Calculated properties

DFT-PBEsol predicts that SnHfO3 (P21/m, #11) has a static relative permittivity of 18.
DFT-PBEsol predicts that LiRhS2 (P-3m1, #164) (remark: doubtful) has a static relative permittivity of 19.
DFT-PBEsol predicts that Na2LiAg3C6 (R32, #155) (+1.5% uniaxial strain along [11-20]) has a static relative permittivity of 5.
DFT-PBEsol predicts that Au2HPS4 (P1, #1) (+1% biaxial strain in the (001) plane) has a static relative permittivity of 7.
DFT (r2SCAN) gives orthorhombic LaScO3 (Pnma, #62) (-1.2% uniaxial strain along [010]) a static relative permittivity of 29. Experimentally, unstrained LaScO3 (Pnma) has a static permittivity of 30 (298 K).
DFT-PBEsol gives KRhO2 (Fd-3m, #227) a static relative permittivity of 11.
DFT-PBEsol predicts that KNaLi2Be4Sb4 (C2/m, #12) (remark: doubtful) has a static relative permittivity of 16.
DFT-PBEsol gives wurtzite ZnTe (P63mc) (-1.2% biaxial strain in the (10-10) plane) a static relative permittivity of 11. Experiment gives unstrained ZnTe (zincblende) a static permittivity of 10.1 (clamped).
DFT (r2SCAN) gives Sr2TlInBr5Cl (P1) a static relative permittivity of 12.
DFT (r2SCAN) predicts that Li2BeSiTe4 (I-4, #82) (at 4 GPa) has a static relative permittivity of 8.
BLYP+D3(BJ) predicts that BeCd3S4 (P-43m, #215) has a static relative permittivity of 9.
DFT-PBEsol gives Na3In2GaO6 (P-31m, #162) (+1% uniaxial strain along [0001]) a static relative permittivity of 13.
DFT-PBEsol gives Ba2CaS3 (Immm) a static relative permittivity of 20.
DFT-PBEsol gives LuSF (P4/nmm) (remark: doubtful) a static relative permittivity of 16.
DFT-PBEsol gives CaGa2S4 (Cccm, #66) a static relative permittivity of 11. When CaGa2S4 (orthorhombic, Fddd) is measured, the static permittivity is 15.
r2SCAN+D3(BJ) predicts that alpha-cristobalite SiO2 has a static relative permittivity of 4. As measured, SiO2 (P41212) has a static permittivity of 3.81 (cristobalite, ceramic, microwave frequency).